We ran r²SCAN on Ga substituting for Sn in Ca3Au4Sn in R-3m (1 in 4) and found that its cell length a is 5.023 Å, its unit cell dimension c is 24.61 Å, its ⟨d⟩ from the doped site to its 14 NNs is 3.202 Å and its relative change in volume per atom is -0.775 %.

When tetragonal Tl2MgSiSe4 in I-42m is calculated with PBEsol (remark: without LO-TO splitting), the ω_max(Γ) is 404 1/cm.